Simulation summary

We ran a mean-field microkinetic model on r2SCAN+rVV10//rev-vdW-DF2 (worse than guessing on published processes) on thermal ALD of ZrAl3 on Al-terminated D023-ZrAl3(110) from ZrBr4, then Al(CH3)2Cl, then H2 (doses: 10 Pa for 2 s then 100 Pa for 10 s then 100 Pa for 10 s, with 5 s purges) (remark: this model missed its lab check; saturation is unsure, as dense layers rebuild the surface; growth, with solid C favoured; the co-reactant alone keeps depositing its own metal) and found that its net per-cycle Al growth at 300 °C is 1.6 atoms/nm² and its net per-cycle Zr growth at 300 °C is 0.55 atoms/nm².

We ran ωB97M-V//ωB97X-D3(BJ) on the gas-phase dissociation CoCp(PMe3)⁻ → Co(PMe3)⁻ (as loosely held pieces) + Cp (remark: not checked against measurements; more diffuse functions might bind the anion more; the ion is at best metastable; a dipole-bound anion wouldn't show in this basis) and found that its D(0 K) is 3.45 eV.

When vanadium incorporated in place of tin in a single 1T-SnS$_{2}$ layer in vacuum is calculated with r2SCAN+rVV10 (remark: a lower bound, as the guest's own compounds aren't counted; not checked against measurements), the E$_{f}$ (q = 0, Sn-rich, μ_V = μ(bcc V)) is -0.75 eV and the E$_{f}$ (q = 0, S-rich, μ_V = μ(bcc V)) is -2.13 eV.

When a Si atom (bonded to 4 O at 1.60 to 1.67 Å; 1.9 Å from the defect's centre; 0.8 Å into the amorphous SiO2 from the SiO2/HfO2 interface nearest the channel's upper face) at an O vacancy (charge +2; 0.5 Å into the amorphous SiO2 from the SiO2/HfO2 interface nearest the channel's upper face) in a stack of HfO2/SiO2 on Si(001) is calculated with HSE06 (remark: one small model of the interface; includes a wider rearrangement of the stack; the defect has rebonded away from its first site), the ground-state Si partial charge from intrinsic atomic orbitals is 1.76 e.